DFT results

| Compound | Theory | Result |
|---|---|---|
| P-3m1 PtTe2(0001) on R-3c AlF3(01-12) | r2SCAN+rVV10 | shortest interatomic distance across the interface 3.00 Å; dipole-induced potential shift at the interface -0.32 eV |
| film of Ta (110) (Im-3m) on Co3O4 (110) (Fd-3m) | r2SCAN+rVV10 | shortest interatomic distance across the interface 2.06 Å; dipole-induced potential shift at the interface -0.31 eV |
| P6/mmm ThNi2(10-11) on C2/m As2Te3(100) | r2SCAN+rVV10 | shortest interatomic distance across the interface 2.41 Å; dipole-induced potential shift at the interface -1.15 eV |
| film of BaAu2P4 (001) (Fddd) on MgSe (100) (Fm-3m) | r2SCAN+rVV10 | shortest interatomic distance across the interface 2.44 Å |